Compound	Symmetry	Theory	E_form [eV per atom]
Ga4N3P	I-42m	MACE-MPA-0 (machine-learned potential)	-0.29
trigonal BaHfAs2O8	P-3	rMS-RPBEl	-2.10
trigonal La3As2S	P-3m1	mBEEF	-1.97
tetragonal ordered Cs0.5Rb0.5LiTe	P4mm	PET-OMat-S (machine-learned potential)	-1.07